thermal-mode ALD Ni on Ni(111) (precursor: Ni(CH2CHCH2)2, co-reactant: CH3CH(CH3)OH), doses: 10 Pa for 2 s then 100 Pa for 10 s, with 5 s purges by a mean-field microkinetic model on RPBE//rev-vdW-DF2 (worse than guessing on published processes) (remark: this model missed its lab check; the model has no sink for the precursor's carbon, so any that stays limits growth; no growth of Ni, with solid C favoured; that may be false, as this functional puts deposition too far uphill) => net growth per cycle (GPC) of Ni at 200 °C 0.00 atoms/nm², net growth per cycle (GPC) of Ni at 300 °C 0.0069 atoms/nm², net growth per cycle (GPC) of Ni at 400 °C 0.020 atoms/nm²